Simulation summary

When sanguite (KCuCl3) (P21/c) is calculated with r²SCAN+U, the largest spin moment within a sphere is 0.59 μB and the best other order less best altermagnet is -0.5 meV per magnetic atom.
We ran r²SCAN+U on Mo2O9Sr3Ti (#5) and found that its largest spin moment within a sphere is 1.00 μB and its best other order less best altermagnet is -75 meV per magnetic atom.
We ran r²SCAN+rVV10 on Fr2MnTe2 (#72) and found that its largest spin moment within a sphere is 4.33 μB.
We ran r2SCAN on Mn4S3Se2 (#12) and found that its largest spin moment within a sphere is 4.17 μB.
When CmVO4 (#141) is calculated with r2SCAN, the largest spin moment within a sphere is 6.44 μB.
When MnNiP (#62) is calculated with r2SCAN, the largest spin moment within a sphere is 3.44 μB, the mean spin splitting in the top 1 eV of filled states is 0.052 eV, the mean spin splitting in the bottom 1 eV of empty states is 0.095 eV, the largest spin polarisation of a current is 6 % and the best other order less best altermagnet is 4.3 meV per magnetic atom.
When Co2FO3 (#64) is calculated with r²SCAN+U, the largest spin moment within a sphere is 2.84 μB and the best other order less best altermagnet is -69 meV per magnetic atom.
We ran r2SCAN on Al4MnRh3 (#47) and found that its largest spin moment within a sphere is 3.14 μB.
When CrIr2Zn2 (I4/mmm) is calculated with r2SCAN, the largest spin moment within a sphere is 2.42 μB.
We ran r2SCAN on Cl2OPa (#55) and found that its largest spin moment within a sphere is 0.81 μB and its best other order less best altermagnet is -0.4 meV per magnetic atom.
When FeO24P6Sn2V3 (#1) is calculated with r²SCAN+U, the largest spin moment within a sphere is 3.96 μB.
We ran r²SCAN+U on CaCrO12P3Ti (#161) and found that its largest spin moment within a sphere is 2.39 μB, its mean spin splitting in the top 1 eV of filled states is 0.002 eV, its mean spin splitting in the bottom 1 eV of empty states is 0.001 eV and its best other order less best altermagnet is 0.5 meV per magnetic atom.
When CeCsPo2 (#166) is calculated with r²SCAN+rVV10, the largest spin moment within a sphere is 1.06 μB.
We ran r²SCAN+U on O9Pb2V3 (#9) and found that its largest spin moment within a sphere is 0.71 μB and its best other order less best altermagnet is -0.7 meV per magnetic atom.
When F5O2Ta (#44) is calculated with r²SCAN+rVV10, the largest spin moment within a sphere is 0.58 μB.
When GeMoO6Sc (#102) is calculated with r²SCAN+U, the largest spin moment within a sphere is 0.55 μB, the mean spin splitting in the top 1 eV of filled states is 0.015 eV, the mean spin splitting in the bottom 1 eV of empty states is 0.060 eV and the best other order less best altermagnet is 0.4 meV per magnetic atom.
We ran r²SCAN+U+rVV10 on Fe2I8In (#8) and found that its largest spin moment within a sphere is 3.79 μB.
We ran r2SCAN on BFeLaN (#129) and found that its largest spin moment within a sphere is 2.09 μB.
When Au12Mg3Mn (#123) is calculated with r2SCAN, the largest spin moment within a sphere is 4.40 μB.
We ran r2SCAN on Cu6Ni2Rh (#187) and found that its largest spin moment within a sphere is 0.39 μB.
When Co2PdTi2 (#127) is calculated with r2SCAN, the largest spin moment within a sphere is 1.06 μB, the mean spin splitting in the top 1 eV of filled states is 0.050 eV, the mean spin splitting in the bottom 1 eV of empty states is 0.053 eV, the largest spin polarisation of a current is 47 % and the best other order less best altermagnet is 4.9 meV per magnetic atom.
We ran r²SCAN+U on Ca5Mn8O24Sr3 (#123) and found that its largest spin moment within a sphere is 2.49 μB and its best other order less best altermagnet is -5.6 meV per magnetic atom.
We ran r²SCAN+U on Cd2NiF6 (P42/mnm) and found that its largest spin moment within a sphere is 1.76 μB and its best other order less best altermagnet is -0.6 meV per magnetic atom.
We ran r2SCAN on Li4TcO4 (P-1) and found that its largest spin moment within a sphere is 1.28 μB.
We ran r2SCAN on Mg2Pd8V (#12) and found that its largest spin moment within a sphere is 1.76 μB.
We ran r²SCAN+U+rVV10 on Cl6Fr2KMo (#225) and found that its largest spin moment within a sphere is 2.14 μB.
In the lab, CrN (phase not stated) shows an ordered moment of 2.36 μB (for Cr, 4.2 K, low-temperature distorted phase, neutron diffraction). We ran r2SCAN on CrN (P-6m2) and found that its largest spin moment within a sphere is 1.79 μB.
We ran r2SCAN on CaOSb2Ti2 (#123) and found that its largest spin moment within a sphere is 0.45 μB.
We ran r2SCAN on FeTa5W4 (#123) and found that its largest spin moment within a sphere is 1.75 μB.
When C24H16HgMn2N4S6Sb2 (P-1) is calculated with r²SCAN+rVV10, the largest spin moment within a sphere is 4.14 μB.
We ran r²SCAN+rVV10 on Cs2Mn3S4 (#72) and found that its largest spin moment within a sphere is 4.10 μB.
We ran r²SCAN+rVV10 on At6Cs2Np (#225) and found that its largest spin moment within a sphere is 3.25 μB.